Computed values

We ran LAK + Landauer transport on cobalt substituted on the Al sublattice at the symmetric (112)[1-10] tilt grain boundary in θ-CuAl2 (with 1.21 solute atoms per square nanometre) (remark: the same calculation in r2SCAN missed its lab check on pure metals' clean boundaries; may include another fault beside the boundary; a lower structure may exist; a lower, rearranged form isn't counted; may not be converged) and found that its specific resistance added to the clean boundary's is 0.121 fΩ m², its specific resistance is 0.734 fΩ m², its mean electron reflection probability is 41.7 % and its Landauer conductance per area is 0.5682 ×10¹⁵ S/m². We ran rev-vdW-DF2 on the (101) tantalum trialuminide surface (I4/mmm) (outer planes as cut: Al/Al/Al/Ta at depths of 0.0/0.9/1.8/2.6 Å, axes: 3.8 × 3.8 × 8.6 Å) (remark: not checked against measurements) and found that its work function is 4.75 eV. In experiments on Al3Ta (phase not stated), the work function is 3 eV (1500 K, approximate). When cleavage of the BeF–F bond in gas-phase BeF2 is calculated with CCSD(T)//ωB97X-D3(BJ) (remark: not checked against measurements), the bond dissociation energy at 0 K is 7.26 eV. When an O atom (neighbours Ga at 1.86 Å (which has 4 O), Zn at 1.95 Å (4 O), Zn at 2.06 Å (4 O), Ga at 2.20 Å (4 O); 2.41 Å from the defect) at interstitial H (charge -1; as H on metal; nearest metals Ga at 1.6 Å, Zn at 2.3 Å, Zn at 2.5 Å, In at 3.1 Å and Ga at 3.1 Å) in amorphous phase of InGaZnO4 (270 K/ps quench) is calculated with r²SCAN (remark: not checked against measurements; a learned potential made the glass; usually not the lowest form at this charge; without the cell's charged background, about 0.2 eV higher per unit of positive charge; with the core hole its sign may differ), the initial-state O 1s binding-energy shift (relative to its element's mean in the defect-free film) is -0.09 eV and the initial-state O 1s binding-energy shift (relative to the same atom without the defect) is -0.92 eV. We ran HSE06 on r2SCAN geometries on a Zn atom (neighbours O at 1.94, 1.95, 2.00 and 2.08 Å; nearest metal Ga at 2.84 Å; 4.69 Å from the defect) at an O vacancy (charge +1; the missing O was bonded to 1 Ga and 3 Zn; nearest metals Ga at 1.7 Å, Zn at 1.9 Å, Zn at 2.5 Å, Zn at 2.7 Å and Ga at 3.2 Å) in a-Ga-Zn-O (cation ratio Ga:Zn = 1:5) (remark: a learned potential made the glass; this form is never the stable one in HSE06) and found that its net s spin on the atom (in its PAW sphere) is 0.001 electrons, its net p spin on the atom (in its PAW sphere) is 0.001 electrons and its net d spin on the atom (in its PAW sphere) is 0.001 electrons. When the aqueous ligand substitution [AuBr3(H2O)] + Br⁻ → [AuBr4]⁻ + H2O is calculated with ωB97M-V/SMD//B3LYP-D4 with 12 explicit outer waters (remark: this method missed its lab check; the method's mean absolute error on like measurements is 1.8 log units), the log10 of the binding constant at 25 °C is 6.7 and the standard Gibbs energy of reaction at 25 °C is -38.0 kJ/mol. When HF-induced Si–Si bond scission in the silicon model cluster Si(OH)3–SiH3 in the aqueous phase (extra explicit waters: 4, etchant: 1 M, mechanism: associative, path: alternative to the lowest found) is calculated with ωB97M-V/SMD//B3LYP-D4 (remark: this method missed its lab check), the Gibbs energy barrier at 25 °C (largest rise from the reactants or any minimum reached first) is 68.5 kJ/mol. When rhodium monosilicide (P213) (Rh excess of 0.2 at.%) is calculated with PBEsol + transition-state theory with r2SCAN vibrations (remark: the same calculation in r2SCAN missed its lab check on diffusion in compounds; a lower path may exist), the Arrhenius activation energy at 300 °C of the net-transport (not tracer) diffusivity of Si is 1.14 eV, the log10 of the net-transport (not tracer) diffusivity of Si in cm²/s at 100 °C is -18.3, the log10 of the net-transport (not tracer) diffusivity of Si in cm²/s at 300 °C is -12.9 and the log10 of the net-transport (not tracer) diffusivity of Si in cm²/s at 400 °C is -11.4. When silicon(IV) oxide (P3121) (low-quartz structure, shear plane (0001), shear direction [-12-10], all other stresses zero) is calculated with r²SCAN (remark: the indices depend on the axes' setting, which may be turned 180° about c from the usual one; past the first instability in r2SCAN), the shortest Si-O distance (among the unstrained crystal's neighbours, at the highest stress) is 1.59 Å and the longest Si-O distance (among the unstrained crystal's neighbours, at the highest stress) is 1.63 Å. We ran r2SCAN on HSE06 geometries on the (V_O–V_O) defect complex in hafnium zirconate (Pc) (polar orthorhombic phase, Hf and Zr in alternate (001) planes, charge -1, spin 1/2, on the O site with 2 Hf and 2 Zr at a mean 2.19 Å and the O site with 2 Hf and 2 Zr at a mean 2.19 Å, about C1 symmetry, nucleus: Zr with 6 O at 2.07 to 2.24 Å, 3.4 Å from the atom with the most spin) (remark: hardly checked against measurements for such a metal; this charge is never the stable one; the orbital term is left out, and may be large; the isotropic part lacks core polarization; in a test radical the isotropic part was over 25% off the all-electron value) and found that its axial ⁹¹Zr hyperfine coupling b (A∥ = a + 2b) is -2.33 MHz. We ran LDA on tetragonal P42/nmc HfO2 with Y substituting 12.5% of the cation sites and charge-compensating vacancies on 3.12% of the O sites (coherent with the (111) plane of the polar phase at +2% biaxial strain, in its own most stable orientation, one SQS supercell (Hf28Y4O62)) (remark: not checked against measurements; the tetragonal cell is distorted, and is tetragonal only on average) and found that its shortest edge of the pseudocubic cell is 5.099 Å, its middle edge of the pseudocubic cell is 5.104 Å and its longest edge of the pseudocubic cell is 5.104 Å. We ran LAK + Landauer transport on the Σ29 (730)[001] symmetric tilt grain boundary in fcc Rh (remark: the same calculation in r2SCAN missed its lab check) and found that its specific resistance is 0.443 fΩ m², its mean electron reflection probability is 51.3 % and its Landauer conductance per area is 1.158 ×10¹⁵ S/m².